Calculated properties

We ran SG4 on Al2AsInP2 [I-4m2, tetragonal] and found that its bulk modulus B_0 is 77 GPa.
When Ga3Ge4InO14 [R-3m, rhombohedral] is calculated with PBEsol, the bulk modulus B_0 is 217 GPa.
When Al3As3Ga4Sb4 [R3m, rhombohedral] is calculated with MACE-MPA-0 (machine-learned potential), the bulk modulus B_0 is 55 GPa.
When Mg3HfPd4 [P4/mmm] is calculated with PET-OMat-S (machine-learned potential), the bulk modulus B_0 is 94 GPa.
We ran PET-MAD-S 1.6 (machine-learned potential) on La4Zr4Bi3Pb intermetallic [I4mm, tetragonal] and found that its bulk modulus B_0 is 59 GPa.
When TiMo7 intermetallic [Cmmm, orthorhombic] is calculated with PBEsol, the bulk modulus B_0 is 260 GPa.
We ran PET-MAD-S 1.6+D3(BJ) (machine-learned potential) on Ag2CaS4Si [I222, orthorhombic] and found that its bulk modulus B_0 is 53 GPa.
We ran PET-MAD-S 1.6+D3(BJ) (machine-learned potential) on CsK2Br3 (cesium potassium bromide) [P-3m1, trigonal] and found that its bulk modulus B_0 is 15 GPa.